First-principles data

1. CoSi2 [Fm-3m], added Ni atom, in a Co site, the original Co pushed off it: RPBE (remark: not checked against measurements; a lower pair with a displaced host atom isn't counted) formation energy above that of the most favorable Ni site, at the Co-rich extreme where the formation energy of a native defect falls to zero 0.09 eV, formation energy above that of the most favorable Ni site, at the Si-rich extreme where the formation energy of a native defect falls to zero 1.00 eV, ΔEf relative to the most stable Ni site (midpoint chemical potentials) 0.55 eV